At the DFT-HSE06 level, B1 magnesium oxide shows a calculated lowest direct band-gap energy E_dir of 6.511 eV. Measurements on it find a band gap of 7.8 eV (rock-salt, approximate). At the MS1 level, HfS [P63mc] shows an E − E(P-6m2) of 517.7 meV per atom. According to DFT-r2SCAN, YNi4Si [Cmmm, No. 65] has an electron-phonon coupling constant λ of 0.265 and an electron mean free path (EMFP) at 300 K of 8.437 nm. According to BLYP+D3, CsKBr2 [R-3m, No. 166] (remark: without LO-TO splitting) has a highest phonon wavenumber at q = 0 (without LO–TO splitting) of 126 cm-1.